Simulation summary

[DFT (PBEsol)] La2IrGe, (100)-oriented film, thickness ≈ 11 Å, indices referred to the ordered cell: density of states within about 0.2 eV of the Fermi energy = 0.810 states/eV per atom
[r²SCAN+D3(BJ)] AuAgF6 (P312, No. 149), S-for-F substitution (S_F), 1 out of 18: cell spin magnetic moment = 1 μ_B, maximum site-projected spin moment = 0.684 μ_B
[r²SCAN+D3(BJ)-ATM] ZrV2Te6, Bi-for-Te substitution (Bi_Te) (next to 2 V and 1 Zr) in a sheet, 1 out of 18: density of states within about 0.4 eV of the Fermi energy = 0.446 states/eV per atom, spin polarization near the Fermi level = 44.10 %, maximum site-projected spin moment = 1.986 μ_B
[DFT (PBEsol)] Mg2Ir5CoB2 (P4/mbm, No. 127), neutral H interstitial defect (H_i), 40-atom cell, chemical potentials of the pure elements: defect formation enthalpy ΔHf = 0.06 eV
[HSE06 hybrid DFT] Cd3Se2Te(010) surface (Imm2, No. 44), 6.6-Å-thick slab: mean NN distance = 2.639 Å, slab thickness between the outermost nuclei = 4.743 Å, shortest nearest-neighbor distance = 2.597 Å
[PET-OMat-S (machine-learned potential)] Au8Sn(001) surface (I4/mmm, No. 139), 4.1-Å-thick slab: specific surface energy = 0.74 J/m2
[HSE06 hybrid DFT] Mg2PtPd3 (Cmmm, No. 65): density of states within about 0.2 eV of the Fermi energy = 0.293 states/eV per atom
[HSE06 hybrid DFT] CaCu2Al(10-10) surface (P6_3/mmc, No. 194), 3.6-Å-thick slab: WF = 3.10 eV
[DFT (PBEsol)] La3IrSn3Ge2 (P-62m), (10-10) surface, 6.6 Å film: density of states within about 0.2 eV of the Fermi energy = 0.578 states/eV per atom
[mBEEF] Ag2HgGeS3Te(010) surface (Cm, No. 8), 12.0-Å-thick slab (remark: doubtful: it includes the strain energy of another functional's geometry): specific surface energy = 0.16 J/m2
[r2SCAN meta-GGA] V6Mo2Mn (C2/m), (010) surface, 8.5 Å film: mean NN distance = 2.500 Å, slab thickness between the outermost nuclei = 6.477 Å, shortest nearest-neighbor distance = 2.465 Å
[HSE03] ordered SnPtS0.5Se3.5 (Cm, No. 8), freestanding sheet, 1 monolayer: computed band-gap energy = 1.47 eV